Simulation summary

HfZnGa11As13 in No. 1 by r2SCAN+rVV10 => bulk modulus 74 GPa
LiIn3As2Te2 in No. 115 by HSE06 => calculated least direct gap 1.14 eV, calculated band gap with spin-orbit coupling 0.94 eV
Sr2C3 in No. 12, (11-1) surface plane by r2SCAN+rVV10 => surface energy 1.0 J/m²
Ba11BiCu6W6O36 in No. 1 by HSE06 => calculated band gap 1.7 eV
Co2Be3 in No. 166 by r²SCAN (remark: the magnetic order is undecided) => largest atomic moment 1.21 μB, magnetisation 0.00 T, size of the spin polarisation at Fermi level 0.00 %, lead of parallel spins over the best other order -1 meV per magnetic atom
α-ZnSO4 by HSE06 => formation energy -1.5 eV per atom [observed: formation enthalpy -982.8 kJ/mol (orthorhombic, 298 K)]
La3VO7 in No. 173, Ca substitutional on La by the study of a defect (r2SCAN, against HSE06's band edges, with one trapped carrier's self-interaction removed) => dopant's formation energy in mid-gap 0.58 eV
Sc9Rh12Hg5 in No. 65, (010) surface plane by r²SCAN (remark: on (010), O nearest to Hg, H to Rh) => barrier to splitting gaseous H2O in r2SCAN 1.58 eV, barrier to splitting adsorbed H2O in r2SCAN 1.74 eV, transition-state energy for splitting H2O in r2SCAN 1.58 eV
Ga27As26N in No. 1, H interstitial by r2SCAN, against HSE06's band edges => defect's donor level, below the conduction-band bottom 0.20 eV, defect's deepest level, from the nearer band edge 0.20 eV, formation energy of interstitial H⁺ at the valence-band top 0.32 eV
Li3Al2O4 in No. 164 by r²SCAN => net magnetic moment 0.0 μB per atom
KBa2Ge3SbSe in No. 42 by r2SCAN+rVV10 => net magnetic moment 0.0 μB per atom
CsNb3O8 in No. 63 by r²SCAN => volume 16 Å³ per atom
ZrTiO4 in I-4m2, (100) surface by r2SCAN+rVV10 => surface energy 1.1 J/m²
LuTe3 in P21 by r2SCAN+rVV10 => calculated band gap 0.0 eV
Ba5Pt2Ga2O5 in I4/mmm by GGA-PBEsol => volume 20 Å³ per atom
KW2O4F5 in P2/c by G₀W₀@r2SCAN => calculated excess of the least direct gap over the band gap by G0W0, before the exciton 1.03 eV
Ba6La3Cu6Ta3O25 in No. 47 by r²SCAN => formation energy -2.6 eV per atom
Sb9Te4 in R-3m by optB88-vdW => density 6.32 g/cm³, energy above competing phases 37 meV/atom, states at Fermi level 0.41 per eV per atom
Mg6PtHf5I36 in No. 150, Li substitutional on Mg by r2SCAN+rVV10, against HSE06's band edges => defect's acceptor level, above the valence-band top 0.74 eV, defect's deepest level, from the nearer band edge 0.74 eV
BaSi3O7 in No. 40 by HSE06 => calculated band gap 6.6 eV
alpha-MoB, (112) surface plane, slab: large by r²SCAN => adsorption energy of F by r2SCAN -0.72 eV
NaLuP2S6 in No. 146, without spin polarization by r2SCAN+rVV10 => density 3.30 g/cm³, cohesive energy 4.15 eV/atom
ZnInBr3 in No. 62 by HSE06 => calculated least direct gap 2.75 eV
Lu4MgAl6O16 in No. 12 by HSE06 => calculated least direct gap 5.61 eV